formula	space group	case	functional	remark	formation energy E_f [eV]
Ba2Sc2Sb2P	I4/mmm, tetragonal	neutral Sc on the Sb site (ScSb), 35-atom cell, from the pure elements	PET-OMat-S (machine-learned potential)	-	3.83
SnPt3S4Se4	P3m1, trigonal	neutral S on the Pt site (SPt) (site 2 of 3), 48-atom cell, from the pure elements	HSE06+D3(BJ)	doubtful: it includes the strain energy of another functional's geometry	2.52
MgPd14In	P4/mmm, tetragonal	neutral In on the Pd site (InPd) (site 1 of 5), 32-atom cell, from the pure elements	PBEsol	-	-1.73
Ga4Al4N7P	Cm, monoclinic	neutral N vacancy (VN) (site 2 of 7), 32-atom cell, from the pure elements	SevenNet-0 (machine-learned potential)	-	3.81
HfSn2Se6	P-3m1	neutral Se vacancy (site 1 of 3), 36-atom cell, from the pure elements	r²SCAN+D3(BJ)-ATM	doubtful: it includes the strain energy of another functional's geometry	4.22
RbMnSe2	I-4m2, tetragonal	neutral Rb vacancy (VRb), 36-atom cell, from the pure elements	optPBE-vdW	doubtful: it includes the strain energy of another functional's geometry	2.46
ordered Cd0.25Zn0.75S0.25Te0.75	Pm, monoclinic	neutral Cd vacancy (VCd) (next to 1 S and 3 Te), 32-atom cell, from the pure elements	PET-OMAD-S+D3(BJ) (machine-learned potential)	-	1.98
In2AlN3	P63mc, hexagonal	neutral Al on the In site (AlIn) (site 1 of 2), 48-atom cell, from the pure elements	optB88-vdW	doubtful: it includes the strain energy of another functional's geometry	-3.56
La6SnP2Se3	P-1	neutral Se interstitial, 36-atom cell, from the pure elements	r2SCAN	-	-0.03
ordered In0.6Ga0.4N	Imm2, orthorhombic	neutral Ga vacancy (VGa), 30-atom cell, from the pure elements	r2SCAN	-	7.46
RuCo2Cu	P4/mmm	neutral Cu vacancy, 32-atom cell, from the pure elements	r²SCAN+rVV10	-	1.79
PtPdTe3Se	-	neutral Te vacancy (site 1 of 3) in a sheet, 24-atom cell, from the pure elements	HSE06	doubtful: it includes the strain energy of another functional's geometry	1.22
Cd6S2Se3Te	Pm, monoclinic	neutral S on the Se site (SSe) (site 3 of 3), 24-atom cell, from the pure elements	PBEsol	-	-0.09
ordered In0.2Al0.8P0.8Sb0.2	R3m, rhombohedral	neutral Sb vacancy (VSb), 40-atom cell, from the pure elements	r²SCAN+D3(BJ)-ATM	-	2.70
ScHCl	R-3m, rhombohedral	neutral H vacancy (VH), 24-atom cell, from the pure elements	PET-OMAD-S (machine-learned potential)	doubtful: it includes the strain energy of another functional's geometry	1.33
Li2MgGeS4	I-4, tetragonal	neutral S vacancy (VS), 32-atom cell, from the pure elements	HSE06	-	2.50